According to DFT (LDA), Cu1 Ni3 Ru4 (space group P2/m) (remark: doubtful: the average over energy may be far from the value at the Fermi level itself, and can even change the other way) has a DOS within ~0.2 eV of EF of 1.254 states/eV per atom.
According to PBEsol+D3, ilmenite-type ZnSiO₃ (+2% biaxial strain in the (10-10) plane) has a hole effective mass (harmonic mean over directions) of 1.557 m0.
At the DFT-HSE06 level, Co4 Nb1 Pt1 (space group F4̄3m) (remark: doubtful) shows a formation enthalpy of -0.31 eV per atom.
At the DFT (LDA) level, Br1 C5 F3 O1 S1 (space group P2₁/c) (remark: doubtful: it includes the strain energy of another functional's geometry) shows a formation enthalpy of -0.66 eV per atom.
According to DFT-r2SCAN, Hg6 Mg1 Pb1 Se8 (space group Pm) (on the lattice of CdPbHg6Se8) has a mean nearest-neighbor separation of 2.676 Å and a mean distance between the magnesium site and the 4 closest atoms of 2.617 Å.
At the PET-OMat-S (machine-learned potential) level, Rh7 Sn1 (space group Fm3̄m) shows a longitudinal wave speed cL in a polycrystal of 5.607 km s⁻¹, a polycrystalline shear wave velocity of 3.091 km s⁻¹ and a Debye temperature ΘD from the average sound velocity of 418.6 K.
At the DFT-PBEsol level, MgCd2ZnTe4 (space group R3m) (-1.5% biaxial strain in the (0001) plane) shows a V/N of 31.8 Å3/atom.
At the HSEsol level, FePtCu2 (space group I-4m2) shows a net magnetization of 0.95 μ_B/atom.